- Cr<sub>2</sub>GeC MAX phase(10-12) surface in No. 194: DFT (r2SCAN) γ<sub>surf</sub> 1.6 J/m²
- Al2VO4 in C2/m: r²SCAN+U volume per atom 10 A^3/atom
- Sc<sub>2</sub>IrO<sub>5</sub> in No. 1: DFT (r2SCAN) ΔH<sub>f</sub> -2.7 eV per atom
- LiBa<sub>6</sub>Ru<sub>2</sub>Nb<sub>8</sub>O<sub>30</sub> in No. 38: DFT (r2SCAN) largest site-resolved magnetic moment 0.53 μB, saturation magnetisation μ_0M_s 0.00 T, magnitude of the spin polarisation of the Fermi-level density of states 0.00 %, energy change from FM to the most stable non-FM ordering -32 meV per magnetic atom
- OsTiSrKO6 (3 1 1) surface in F-43m: r²SCAN+U γ<sub>surf</sub> 1.3 J/m²
- BaMoO<sub>3</sub> in No. 194: DFT (r2SCAN) bulk modulus B<sub>0</sub> 137 GPa
- TiFeAl in Imma: DFT (r2SCAN) largest site-resolved magnetic moment 2.35 μB, saturation magnetisation μ_0M_s 0.30 T, magnitude of the spin polarisation of the Fermi-level density of states 5 %
- La<sub>5</sub>V<sub>12</sub>Al<sub>14</sub> in No. 115: DFT (r2SCAN) ΔH<sub>f</sub> -0.2 eV per atom
- chalcopyrite InAlAs<sub>2</sub>: DFT (r2SCAN) volume per atom 25 A^3/atom
- CaIr2O5 in Pnnm: DFT (r2SCAN) volume per atom 11 A^3/atom
- AlTa3N6 in R-3: r²SCAN+rVV10 volume per atom 11 A^3/atom
- CaGa in No. 63, ISPIN = 1: DFT (r2SCAN) density 3.54 g/cc, energy of cohesion 3.00 eV per atom, density of states at the Fermi energy 0.444 per eV per atom
- Zn<sub>2</sub>Sb<sub>2</sub>O<sub>5</sub> in No. 14, ISPIN = 1: r²SCAN+U+rVV10 calculated direct gap E<sub>g</sub>^dir 3.43 eV
- GeO<sub>2</sub> in No. 62: a fit to the RPA's screening (on r²SCAN's bands) range-separation parameter μ 1.40 Å⁻¹
- AlTiTaN4 in Pnma: DFT (r2SCAN) ΔH<sub>f</sub> -1.3 eV per atom
- Mn4SiTe2 in I4/mmm: r²SCAN+rVV10 ΔH<sub>f</sub> -0.4 eV per atom
- CaZnHf2N4 in P63mc: DFT (r2SCAN) volume per atom 13 A^3/atom
- SrTh2H6 in Immm, (010) surface: DFT (r2SCAN) workfunction 1.8 eV
- TaMoC in No. 12: DFT (r2SCAN) volume per atom 13 A^3/atom
- Nb<sub>5</sub>Fe<sub>3</sub> in No. 65: DFT (r2SCAN) shear modulus 55 GPa, tensile modulus 148 GPa
- AgPbSnSbTe<sub>4</sub> in No. 47: DFT (r2SCAN) ΔH<sub>f</sub> -0.2 eV per atom
- CaMg<sub>4</sub>Te<sub>5</sub> in No. 194: r²SCAN+rVV10 shear modulus 26 GPa, tensile modulus 65 GPa
- Ca3Co2O5 in Amm2: r²SCAN+U ΔH<sub>f</sub> -2.4 eV per atom
- Mn<sub>2</sub>Co<sub>5</sub>Be in No. 38: DFT (r2SCAN) largest site-resolved magnetic moment 3.11 μB, saturation magnetisation μ_0M_s 1.90 T, magnitude of the spin polarisation of the Fermi-level density of states 44 %, energy change from FM to the most stable non-FM ordering 104 meV per magnetic atom
- Mo3N2H in P63/mmc: DFT (r2SCAN) shear modulus 204 GPa, tensile modulus 512 GPa
- Fe4Co3Ni in P2/m: PBEsol+DMFT at 600 K with a fixed double counting, paramagnetic E<sub>g</sub> (DMFT, paramagnetic) 0.0 eV, largest single-axis instantaneous local moment from dynamical mean-field theory 2.68 μB, DMFT long-time local moment along one axis in the paramagnetic state, maximum over sites 2.41 μB
- Fe<sub>2</sub>AuAs in No. 123: r²SCAN+rVV10 total magnetic moment per atom 0.0 Bohr magnetons per atom
- Sc<sub>2</sub>Au<sub>3</sub>P<sub>4</sub> in No. 2: r²SCAN+rVV10 density 7.67 g/cc, energy relative to competing phases 122 meV/atom, energy of cohesion 4.47 eV per atom, density of states at the Fermi energy 0.19 per eV per atom
- Cu2ThO4 in P42/nnm: r²SCAN+U calculated band gap E<sub>g</sub> 1.6 eV
- TiWF6 in P-1: DFT (r2SCAN) shear modulus 17 GPa, tensile modulus 41 GPa
- ScIrS<sub>3</sub> in No. 13: r²SCAN+rVV10 total magnetic moment per atom 0.0 Bohr magnetons per atom
- ZrOSe in P213: r²SCAN+rVV10 total magnetic moment per atom 0.0 Bohr magnetons per atom